Simulation summary

According to r2SCAN, an In atom (bonded to 4 O and 1 H; to 5 O without the defect; 1.89 Å from the defect) at interstitial H (charge -1; as H on metal; nearest metals Zn at 1.7 Å, In at 1.9 Å, Zn at 2.7 Å, In at 2.9 Å and Ga at 3.3 Å) in amorphous InGaZnO4 (remark: not checked against measurements; a learned potential made the glass; usually not the lowest form at this charge; includes a lasting rearrangement of the glass; without the cell's charged background, about 0.2 eV higher per unit of positive charge; with the core hole its sign may differ) has an initial-state ΔBE(In 1s) vs. the In mean in the defect-free film of 0.14 eV and an In 1s binding energy shift without final-state effects, relative to the same atom in the absence of the defect of 0.01 eV. According to r2SCAN, an In atom (bonded to 5 O; 3.69 Å from the defect) at an O vacancy (charge 0; the missing O was bonded to 3 In; nearest metals In at 1.7 Å, In at 2.0 Å, In at 2.1 Å, In at 3.7 Å and In at 3.7 Å) in amorphous InGaO_x (In/Ga = 3/1) (remark: not checked against measurements; a learned potential made the glass; the structure isn't a minimum in HSE06; it may ionize in a larger cell; with the core hole its sign may differ) has an initial-state ΔBE(In 1s) vs. the In mean in the defect-free film of -0.10 eV and an In 1s binding energy shift without final-state effects, relative to the same atom in the absence of the defect of 0.12 eV.